Calculated properties

Calculations on Hf-site Sn in hafnium silicate (space group I41/amd) (defect charge -1, total spin 1/2, point symmetry close to D2d) with r2SCAN on HSE06 geometries (remark: this charge is never the stable one) yield a total hafnium spin population of 0.02 electrons, a total oxygen spin population of 0.51 electrons, a total silicon spin population of 0.03 electrons and a total tin spin population of 0.44 electrons. Calculations on In on Ga's site next to Zn on Ga's site in wurtzite GaN (space group P63mc) (charge 0, spin 1/2, about Cs symmetry, nucleus: Zn with 4 N at 1.98 to 2.13 Å, part of the defect, 2.13 Å from the atom with the most spin) with DD-PBE0 on HSE06 geometries yield a CQ(⁶⁷Zn) of 35.9 MHz and a site spin magnetisation (Voronoi-cell integration) of 0.040 electrons. Calculations on the band of the torsion of OH bonded to Si (mixed with the bend of MoH bonded to two N and O; the highest in wavenumber of 3 such; one mode per cell) at the reacting site after the step O-Mo(NMe2)3* → O-MoH(NMe2)2* + MeN=CH2 (earlier: Mo(NMe2)4 binds at O-H and loses NMe2 as HNMe2) on α-cristobalite SiO2(101) with 4.9 single silanols per nm² (1.6 nm² cell) with r2SCAN+rVV10 (remark: not checked against measurements; the product may have lower forms) yield an IR intensity per cell with the field normal to the surface of 10 km/mol. Calculations on H2O2* dissociation to OOH* and H* on Ir(111) with 1.9 preadsorbed methylcyclopentadienyl groups per nm² (1.61 nm² of surface per periodic cell) with rev-vdW-DF2 yield a length of the breaking O-H bond in the transition state of 1.37 Å, a magnitude of the TS imaginary frequency with the slab atoms held fixed of 1045 cm-1, a transition-state net Bader charge of the adsorbate of -0.29 e and a ZPE correction to Ea,fwd of -0.18 eV. With rev-vdW-DF2, we obtain for HCN adsorbed on Si-terminated NbSi2(10-12) precovered with 3.9 Cl per nm² (1.53 nm² cell) a nearest-neighbour C_ads–Si_surf distance of 1.86 Å, a nearest-neighbour C_ads–Nb_surf distance of 2.35 Å, a nearest-neighbour N_ads–Si_surf distance of 1.82 Å, a nearest-neighbour N_ads–Nb_surf distance of 2.29 Å, a d(C–H) in the adsorbate of 1.09 Å and a d(C–N) in the adsorbate of 1.40 Å. Calculations on one H2O molecule in amorphous Nb2O5 (at one cell's bottleneck, in a ring of 8 Nb and 8 O atoms, centred 2.13 Å from the nearest atom of the undisturbed glass, closest contact H to O 1.68 Å) with transition-state theory on r2SCAN+rVV10 (remark: not checked against measurements; a learned potential made the glass; for the intact gas, which may also react with the glass; the energy may include a settling of the glass; a lower path may be missing; uncertain by an order of magnitude or more; a real film may be far more permeable) yield a common logarithm of that cell's permeation coefficient in mol/(m s Pa) for a dilute gas at 200 °C of -16.9 and a common logarithm of that cell's permeation coefficient in mol/(m s Pa) for a dilute gas at 400 °C of -16.4. Calculations on the reaction AlHCl2* → AlCl2* + H* on Al-terminated NiAl(100) with harmonic transition-state theory on optB88-vdW//rev-vdW-DF2 (remark: the same calculation in rev-vdW-DF2 missed its lab check on barriers) yield a log10(k1/s⁻¹), forward step, T = 200 °C of 8.9, a log10(k1/s⁻¹), forward step, T = 300 °C of 9.6, a log10(k1/s⁻¹), forward step, T = 400 °C of 10.1, a log10 of the reverse rate constant in s⁻¹ at 300 °C, per site at unit coverages of 9.3 and a log10 γ at 300 °C, γ = reaction probability per gas-surface collision of 0.0. With r2SCAN on HSE06 geometries, we obtain for Mg on Hf's site next to S on O's site in monoclinic HfO2 (space group P21/c) (charge +1, spin 1/2, on the O site with 3 Hf at a mean 2.08 Å, about C1 symmetry, nucleus: O with 3 Hf at 2.10 to 2.18 Å and 1 Mg at 2.13 Å, 2.92 Å from the atom with the most spin) (remark: this charge is never the stable one; in a test radical the isotropic part was over 25% off the all-electron value) an isotropic part of the ¹⁷O hyperfine tensor of -9.04 MHz and an anisotropic ¹⁷O hyperfine coupling constant b (A∥ = a + 2b) of -3.81 MHz. Calculations on an O atom (bonded to 2 In and 1 Ga at 1.90 to 2.18 Å) (the lower in coupling of 2 such) in amorphous In-Ga oxide (In:Ga = 3:1) (defect-free, quenched sample 8) with r²SCAN (remark: such values missed their lab check; a learned potential made the glass; the sign means little, as η is near 1) yield a ¹⁷O quadrupole coupling constant (C_Q) of -3.09 MHz and a quadrupolar asymmetry of 0.99. With r2SCAN with half a core hole, we obtain for an O atom (neighbours Ga at 1.87 Å (which has 4 O), Zn at 1.95 Å (4 O), Zn at 2.24 Å (5 O), In at 2.26 Å (6 O); 2.58 Å from the defect) at an O vacancy (charge +2; the missing O was bonded to 1 In, 1 Ga and 2 Zn; nearest metals Zn at 2.2 Å, Zn at 2.4 Å, Ga at 2.5 Å, In at 2.6 Å and Ga at 3.5 Å) in amorphous InGaZnO4 (1 eV broadening, energy scale calibrated to ZnO's measured peak) (remark: not checked against measurements; a learned potential made the glass) an O K-edge XAS peak cross-section (1st of 3 peaks) of 1.21 Mb, a maximum cross-section σ_max of O K-edge absorption peak 2 of 3 of 0.86 Mb and a maximum cross-section of the 3rd of 3 peaks in the O K-edge absorption spectrum of 0.55 Mb. Calculations on the reaction Cl* → Cl(g) (desorption of a radical) at a surface Al atom on otherwise clean AlAs(110) surface (next to an unterminated As atom, 1.36 nm² supercell) with r2SCAN+rVV10 yield an Al-Cl bond length before breaking of 2.12 Å. Calculations on an ordered monolayer of the carboxylic acid C12H25NO2 (R-COOH → RCOO* + ½ H2, R = 11-aminoundecyl) on bare (100)-oriented copper surface with rev-vdW-DF2 (remark: not checked against measurements; a small difference, which magnifies errors) yield an incremental reaction energy per added molecule (3.94 → 4.51 nm⁻², negative if exothermic) of -1.9 eV and an incremental reaction energy per added molecule (4.51 → 5.26 nm⁻², negative if exothermic) of -2.1 eV. With HSE, we obtain for Bi-site W in tellurobismuthite (bismuth telluride) (remark: a charge may not be stable; a further charge may be stable; this method missed its lab check) a highest stable charge q of 3 e. With r²SCAN, we obtain for F on O's site next to a vacancy of O in cubic Sc2O3 (space group Ia-3) (charge -3) (remark: such values missed their lab check) an O 1s binding energy shift relative to defect-free bulk in the initial-state approximation (single atom 2.0 Å from the defect centre) of -0.43 eV, an O 1s binding energy shift relative to defect-free bulk in the initial-state approximation (single atom 3.0 Å from the defect centre) of -0.62 eV, an O 1s binding energy shift relative to defect-free bulk in the initial-state approximation (single atom 3.2 Å from the defect centre) of -0.30 eV, an O 1s binding energy shift from the defect-free crystal in the initial-state approximation, for one atom 3.3 Å from the defect centre (lower value of 2 site types at this distance) of -0.40 eV, an O 1s BE shift vs. defect-free bulk in the initial-state approximation (single atom 3.3 Å from the defect centre, higher-valued of 2 environments at this distance) of -0.34 eV and an O 1s binding energy shift relative to defect-free bulk in the initial-state approximation (single atom 3.8 Å from the defect centre) of -0.48 eV. Calculations on vacancy-assisted La migration in copper dialuminide (space group I4/mcm) (substitutional on the Al site, paired with V_Al) with PBEsol on r2SCAN geometries (remark: the same calculation in r2SCAN missed its lab check; an upper bound) yield an Ea for diffusion at constant cv of 0.48 eV. Calculations on interstitial H (charge -1; 4.7 Å into the GaN from the interface at the N face (000-1) of GaN; nearest its centre are H at 0.0 Å, Ga at 1.8 Å and Ga at 1.8 Å) in a stack of Si3N4/GaN (polar faces) with PBEsol on HSE06 geometries (remark: atoms' shifts narrowly missed their lab check; one small model of the interface) yield a defect-induced Ga 2p core-level binding energy shift (initial-state approximation, mean of 2 atoms at 2.7 Å from the defect centre) of -0.33 eV, a change in initial-state Ga 2p binding energy caused by the defect at one atom 3.7 Å from its centre of -0.40 eV, an initial-state contribution to the defect-induced Ga 2p binding-energy shift ΔEB of an individual atom 3.8 Å from the defect center (algebraically lower of 2 distinct shifts at that distance) of -0.45 eV and a defect-induced Ga 2p XPS binding energy shift in the initial-state approximation, averaged over the 2 atoms forming the higher-valued of 2 sets located 3.8 Å from the center of the defect of -0.38 eV. With GGA-PBEsol, we obtain for a single Pt adatom on β-Si3N4(10-10) with 4.5 NH2 and 4.5 NH per nm² (no reaction with the surface) (remark: the same calculation in r2SCAN+rVV10 missed its lab check; an atom lies within the surface; the program warned about an electronic state) an adatom adsorption energy vs. free atom, sign chosen so that positive means bound of 3.37 eV. Calculations on Si_Al defect near the interface between amorphous Al2O3 and the amorphous SiO2 beneath it (d = 1.7 Å from interface 2 into a-Al2O3, local coordination 4 × O) with TASK (remark: one site in one model; includes a wider rearrangement of the stack; not converged with the cell's size; an unsure charge correction; the same calculation in HSE06 missed its lab check) yield a thermodynamic charge-state transition energy (+1/-1) measured from the valence band top of amorphous Al2O3 of 3.78 eV. With RPBE on rescaled r2SCAN geometries, we obtain for an unsupported Ø 1.06 nm nanowire with [001] axial orientation, made of titanium trialuminide (space group I4/mmm) (D0₂₂ phase, 48 atoms per 1D unit cell, Al36Ti12) (remark: not checked against measurements; partly reconstructed from the ideal cut) a formation energy per atom relative to the parent bulk crystal at 0 K of 0.634 eV/atom and an energy relative to bulk, normalised to the nominal surface area (T = 0 K) of 1.67 J/m². With PW6B95-D3(BJ)//ωB97X-D3(BJ), we obtain for the reactant complex of the gas-phase protolysis Hf(N(CH3)2)3Cp + CH3OH → Hf(N(CH3)2)3(CH3O) + CpH (S = 0) (remark: not checked against measurements) a ΔH(298 K) relative to separated reactants of -28.0 kJ/mol. With rev-vdW-DF2//r2SCAN+rVV10, we obtain for the reaction Cd* + F* + SiH4(g) → CdH* + SiH3F(g) at a top Cd atom (originally bonded to 7 F) on CdF2(111) (1.50 nm² cell) (remark: not checked against measurements; a state may be metastable) an energy of reaction for ligand uptake of 0.14 eV. With PBE0-D3(BJ)/SMD//B3LYP-D4, we obtain for H3O⁺-assisted cleavage of the Ge–N bond in GeF3-NHGe(OH)3 (a model cluster for the oxidized germanium nitride surface) by HF in water (associative route in 1 M pre-associated etchant with 3 extra explicit solvent waters) (remark: this method missed its lab check; rough, as its top isn't a saddle) an effective activation Gibbs energy at 25 °C (maximum rise above the lowest preceding minimum, reactants included) of 43.3 kJ/mol and a log₁₀(k_TST/s⁻¹) per bond (25 °C, [preassociated etchant] = 1 M) of 5.2. Calculations on Ir_3 cluster on Ge(100)-(2×1) with H on both dimer atoms, one apiece (best structure found, including reacted configurations) with r2SCAN+rVV10 (remark: it reacts with the surface, and a lower structure may well be missing) yield a qB(cluster) of -1.80 e, a net Hirshfeld spin moment of the cluster of 0.0 μ_B and a cluster–support adhesion energy, E_adh (gas-phase cluster fixed in the adsorbed geometry as reference, positive for binding) of 14.95 eV. With r²SCAN, we obtain for an O atom (bonded to 5 Zn; 2.76 Å from the defect) at an O vacancy (charge +2; the missing O was bonded to 1 In and 3 Zn; nearest metals Zn at 1.9 Å, Zn at 2.3 Å, In at 2.3 Å, Zn at 2.6 Å and Zn at 2.9 Å) in amorphous indium zinc oxide with an atomic In:Zn ratio of 1:2 (remark: such values missed their lab check; a learned potential made the glass) a ¹⁷O quadrupole coupling constant (C_Q) of 2.08 MHz and a quadrupolar asymmetry of 0.37. Calculations on a carbon dangling bond (C on a top-layer Si site, with three C neighbors) near the interface between SiO2 and the polar faces of 4H-SiC (model 4) (0.9 Å into the 4H-SiC from interface 1, the Si face, (0001), of 4H-SiC against SiO2, total charge -1, reaction: C-H → bare C + H in a nearby bond) with HSE06 + transition-state theory with a kT/h prefactor (remark: one path at one site in one model; the bonds that change differ from those named; the products have a lower arrangement; this method missed its lab check) yield a log10 kr (s⁻¹, ZPE-corrected, T = 125 °C) of -3.0 and a log10 kr (s⁻¹, ZPE-corrected, T = 400 °C) of 3.8. Calculations on H3PO4-facilitated water attack on cluster-modeled SiCN (SiF3-NHCH3) with Si-N bond rupture in an aqueous medium (microsolvated by 3 extra waters, 1 mol/L etchant, associative route) with LC-ωPBE-D3(BJ)/SMD//B3LYP-D4 (remark: this method missed its lab check; the change with temperature is unreliable; ωB97M-V's Si-N barriers are far below those from measured etch rates) yield a log10 of the per-bond transition state theory rate in s⁻¹ at 80 °C in 1 M etchant of 3.2 and a log10 of the per-bond transition state theory rate in s⁻¹ at 160 °C in 1 M etchant of 5.4. Calculations on adsorbed CH2CH2I on Rh(111) with preadsorbed CH2CHCH2 at 3.0 per nm² (1.01 nm² of surface per periodic cell) with rev-vdW-DF2 (remark: this method missed its lab check on clean surfaces; the layer rearranges into a higher form than its reference, and a lower one may exist; an adsorbed state may be short-lived) yield a reaction energy to form it from the gases CH4, HI and H2 of 1.06 eV. With harmonic transition-state theory on RPBE//rev-vdW-DF2, we obtain for the reaction MoH2Cp2* → MoH2(cyclo[CCHCHCHCH])(Cp)* + H* on Mo(321) precovered with 6.6 CO per nm² (1.67 nm² of surface per periodic cell) (remark: the barrier may be too low, as DFT didn't follow the whole path; DFT didn't follow the whole path; may be too fast, as any rise to the separated fragments isn't counted) a log10 of the reactive sticking coefficient at 300 °C, neglecting site blocking by the layer of -5.7. Calculations on Al-site Pd in wurtzite aluminum nitride (net magnetization 3 μB (q = 0), 2 μB (q = -1)) with HISS (remark: such barriers missed their lab check, and real ones can be far lower) yield a classical hole capture barrier at charge -1 from the configuration coordinate diagram of 2.43 eV and an activation barrier for capture of a hole at charge -1, Marcus model of 1.91 eV. Calculations on the aqueous species TiCl5(H2O)²⁻ (octahedral, spin multiplicity 2) with ωB97M-V/SMD//B3LYP-D4 with no outer waters yield an IAO partial charge of Ti of 1.05 e, an average intrinsic atomic orbital (IAO) charge per Cl ligand of -0.64 e, a total IAO partial charge of the H₂O ligand of 0.13 e, a partial charge on the most positive H atom from intrinsic atomic orbital analysis of 0.425 e and an unpaired spin population on the Ti atom of 0.97. Calculations on the aqueous conversion of [Ba(C4H4O6)(H2O)6] (capped square antiprismatic, singlet, ligand bound by 2 alcohol OH and 1 carboxyl O, protonated at coordinated alcohol O ×2) to [Ba(C4H4O6)(H2O)6] (tricapped trigonal prismatic, singlet, ligand bound by 2 alcohol OH and 1 carboxyl O, protonated at coordinated alcohol O ×2) (ligand, in any protonation state: L-tartrate) with ωB97M-V/SMD//B3LYP-D4 with 12 explicit outer waters and a learned potential's vibrations (remark: not checked against measurements; unsure by about 10 kJ/mol) yield a standard-state Gibbs free energy change (25 °C) of 2.0 kJ/mol. With B3LYP-D4/C-PCM with no outer waters, we obtain for [Ba(C6H5O2)(H2O)8]+ in water (capped square antiprismatic, singlet, ligand bound by 1 phenolic O, protonated at phenolic O; ligand, in any protonation state: catecholate) a Ba–phenolic O bond length of 2.687 Å, a d_min(Ba–OH2) of 2.837 Å and a longest Ba–O(aqua) distance of 2.943 Å.